First-principles data

formula & space group & theory & lowest optical phonon frequency at Γ (imaginary shown as negative) [cm^-1] \\
\hline
MnFe2Pt2Co5 & P4/mmm & MACE-MPA-0 (machine-learned potential) & 60.30 \\
Cu$_3$Ag & Pmmn, no. 59 & PET-OMat-S (machine-learned potential) & 71.52 \\